Calculated properties

With r2SCAN, we obtain for Ir2RhTa3 (P4/mmm, no. 123) a field gradient Vzz (Rh) of 2.37 ×10²¹ V/m² and a field gradient's asymmetry (Rh) of 0.00. With r2SCAN, we obtain for CrMnFeAl (R3m) a shear modulus of 60.5 GPa, a Young's modulus of 152 GPa, a Poisson ratio of 0.26, a density of 6.11 g/cm³, a hydrostatic bulk modulus of 104 GPa and a universal anisotropy index of 6.1. Calculations on Al7AuCa2 (P4mm, no. 99) with r2SCAN yield a resistivity times mean free path along worst axis of 132 ×10⁻¹⁶ Ω m². Calculations on Co3Ni2Rh2 (C2/m, no. 12) with r2SCAN yield an electrons per atom (filled shells, Co 3d) of 7.7, a band centre from the Fermi level (filled shells, Co 3d) of -2.97 eV, an electrons per atom (filled shells, Ni 3d) of 8.8, a band centre from the Fermi level (filled shells, Ni 3d) of -2.21 eV, an electrons per atom (filled shells, Rh 4d) of 8.4 and a band centre from the Fermi level (filled shells, Rh 4d) of -3.21 eV. With r2SCAN, we obtain for OP3S3Sc8 (R-3m, no. 166) an electrons per atom (filled shells, S 3p) of 4.8 and a band centre from the Fermi level (filled shells, S 3p) of -5.37 eV. Calculations on Al4Sr3 (Cmcm, no. 63) with r2SCAN yield a plasma frequency of 2.60 eV, a rms Fermi velocity of 3.65 ×10⁵ m/s, a resistivity times mean free path of 29.2 ×10⁻¹⁶ Ω m², a lowest plasma frequency of 1.27 eV, a highest plasma frequency of 3.69 eV and a resistivity times mean free path along best axis of 15.7 ×10⁻¹⁶ Ω m². With r2SCAN, we obtain for cubic SrTiO3 (Pm-3m) a distance to the next valence band of 0.00 eV. With r2SCAN+U, we obtain for Ba2MoO6Sc (I4/mmm, no. 139) a hole mass (in the ab plane) of 2.6 m_e and a hole mass (along c) of 11 m_e. Calculations on Na2Sn2Ge2O7 (P-3) with r2SCAN yield a mean electron mass of 0.53 electron masses. With r2SCAN+rVV10, we obtain for CaNi3Sr (P3m1, no. 156) a reflectance (450 nm) of 48 %, a reflectance (550 nm) of 48 %, a reflectance (633 nm) of 55 % and a reflectance (650 nm) of 57 %. With r2SCAN, we obtain for Pd2Pt3Sb2 (C2/m, no. 12) a mean Bader basin volume (Pd) of 16.2 Å³, a mean Bader basin volume (Pt) of 19.7 Å³ and a mean Bader basin volume (Sb) of 17.0 Å³. With HSE06, we obtain for Cl6ReTl2 (Fm-3m, no. 225) a calculated least direct gap of 3.03 eV.